First-principles data

With vdW-DF3-opt1, we obtain for B2 TiRu (Pm-3m, #221) a density of states within about 0.4 eV of the Fermi energy of 0.304 states/eV per atom. Calculations on rhombohedral Ni3Fe (R-3m, #166) with HSE06 yield a net magnetization of 1.35 μB/atom. Experimentally, Ni3Fe (Cu3Au type, Pm-3m) has a saturation moment per atom of 1.2 μB (ordered, approximate). With vdW-DF2, we obtain for the (11-20) surface of rhombohedral In3GaN4 (R-3m, #166) (slab thickness = 4.8 Å) (remark: doubtful: it includes the strain energy of another functional's geometry) a γ_surf of 1.04 J m-2. Calculations on neutral antisite Si on the Ga sublattice in hexagonal BaCaGa2Si2 (P63/mmc, #194) (36 atoms/cell) with HSE06 yield a density of states within about 0.4 eV of the Fermi energy of 0.307 states/eV per atom. With PET-OMAD-S (machine-learned potential), we obtain for a neutral Ru vacancy (site 2 of 2) in Mo2RuTe4 (P1) (28-atom cell, from the pure elements) a ΔEf of 1.80 eV. Calculations on Cs2GeI4 (I4/mmm) with PET-OMat-S+D3(BJ) (machine-learned potential) yield an average volume per atom of 46.9 Å³/atom. With optB88-vdW, we obtain for Ta2WMoO11 (R3m) a ΔEf of -2.69 eV/atom. Calculations on the (110) surface of monoclinic PtPd3P (C2/m, #12) (slab thickness = 10.6 Å) with PBEsol yield a density of states within about 0.2 eV of the Fermi energy of 0.546 states/eV per atom. Calculations on a neutral N interstitial in IrCu2Al3 (P4/mmm) (24-atom cell, from the pure elements) with r2SCAN+SOC yield a ΔEf of 0.80 eV. Calculations on a (100) film of AuIn8Bi2 (about 8 Å thick (on the ordered crystal's own axes), with Sn for the outermost In) with r²SCAN yield a calculated band gap Eg of 0.00 eV. With vdW-DF-C09, we obtain for a neutral C vacancy (next to 3 Nb and 1 Si) in NbSiC2 (Pmn21) (32-atom cell) a density of states within about 0.4 eV of the Fermi energy of 0.447 states/eV per atom. With PET-OMat-S (machine-learned potential), we obtain for neutral antisite Mg on the In sublattice (6-fold site) in rhombohedral MgCdIn4O8 (R3m, #160) (28-atom supercell, referenced to the pure elements) a ΔEf of -0.73 eV. Calculations on the (100) surface of monoclinic TiNb4 (C2/m, #12) (slab thickness = 20.2 Å) with optB88-vdW yield a γ_surf of 2.45 J m-2. With HISS, we obtain for the (11-20) surface of hexagonal KPbP (P63mc, #186) (slab thickness = 6.2 Å) a calculated band gap Eg of 0.91 eV. With HISS, we obtain for the (010) surface of NiCu2Al2 (Cm) (3.5 Å film) (remark: doubtful: it includes the strain energy of another functional's geometry) a γ_surf of 1.67 J m-2. Calculations on the (101) surface of tetragonal MgSc2Pd3 (P4/mmm, #123) (slab thickness = 9.3 Å) with BLYP yield a density of states within about 0.2 eV of the Fermi energy of 0.597 states/eV per atom.